Calculated properties

At the WC level, Ba2 Cd1 Mg1 Se6 Zn2 (space group C2/m) (remark: doubtful) shows a mh* (harmonic average over directions) of 0.909 m_e.
According to r²SCAN, Br2 Fe1 H4 O2 (space group C2/m) (remark: doubtful: the run may have ended in a false, metastable or unconverged electronic or spin state) has a mh* (harmonic average over directions) of 4.506 m_e.
At the vdW-DF-cx level, S1 Sc2 Se2 (space group Immm) shows a mh* (harmonic average over directions) of 0.298 m_e.
At the SOGGA level, MgAg2SnS4 (space group P-42m) shows a mh* (harmonic average over directions) of 0.288 m_e, an isotropic shear modulus μ (Hill approximation) of 14.80 GPa, a Young's modulus E in the Hill approximation of 41.17 GPa, a C11 of 73.76 GPa and a C12 of 57.78 GPa.